{"formula": "amorphous SiCaBOx (Si:Ca:B = 62:29:9)", "xc": "r2SCAN meta-GGA", "remark": "a learned potential made the glass", "ε(0)": 6.68}
{"formula": "amorphous indium silicon tin oxide (Si/(In+Si+Sn) = 0.06, Sn/(In+Si+Sn) = 0.06)", "xc": "r²SCAN with HSE06's shift", "remark": "a learned potential made the glass", "refractive index n at λ = 633 nm": 2.090}
{"formula": "amorphous LaAlZrOx (La:Al:Zr = 56:33:11)", "xc": "r²SCAN with HSE06's shift", "remark": "a learned potential made the glass", "calculated E_g (Tauc) [eV]": 5.42, "refractive index n at λ = 633 nm": 1.961}
{"formula": "amorphous TiSiLaNbOx (Ti:Si:La:Nb = 50:24:13:13)", "xc": "r²SCAN with HSE06's shift", "remark": "a learned potential made the glass", "calculated E_g (Tauc) [eV]": 4.18, "refractive index n at λ = 633 nm": 2.090}
{"formula": "amorphous zinc zirconium oxide (Zr/(Zn+Zr) = 0.23)", "xc": "r²SCAN+rVV10", "remark": "a learned potential made the glass", "mass density [g/cc]": 5.491, "elastic modulus (E) [GPa]": 100, "average cation coordination": 4.64, "average distance between bonded atoms [Å]": 2.027, "formation energy [eV atom⁻¹]": -2.17}
{"formula": "amorphous (In0.7Ga0.3)2O3", "xc": "r²SCAN with HSE06's shift", "remark": "a learned potential made the glass", "refractive index n at λ = 633 nm": 2.076}
{"formula": "amorphous Ge–Te–Se (36 at.% Ge, 28 at.% Te and 36 at.% Se)", "xc": "r2SCAN meta-GGA", "remark": "a learned potential made the glass", "ε(0)": 15.9}
{"formula": "amorphous GeSiTe (atomic ratio Ge:Si:Te = 25:25:50)", "xc": "r2SCAN meta-GGA", "remark": "a learned potential made the glass", "ε(0)": 17.4}
{"formula": "amorphous Hf87La13 oxide", "xc": "r2SCAN meta-GGA", "remark": "a learned potential made the glass", "ε(0)": 20.6}
{"formula": "amorphous Ge–As–Te (39 at.% Ge, 22 at.% As and 39 at.% Te)", "xc": "r2SCAN meta-GGA", "remark": "a learned potential made the glass", "ε(0)": 26.0}
{"formula": "amorphous Si27Ge22Se28Te23", "xc": "r²SCAN with HSE06's shift", "remark": "a learned potential made the glass; this method failed a lab check: Tauc gap, between like materials", "calculated E_g (Tauc) [eV]": 1.10}
{"formula": "amorphous La95Hf5 oxynitride with 43% N", "xc": "r2SCAN meta-GGA", "remark": "a learned potential made the glass", "ε(0)": 31.0}